Rb2CaMgSb2 [P-4m2], on the lattice of Rb2CaMgBi2 by DD-RSH-CAM => calculated smallest direct gap 1.779 eV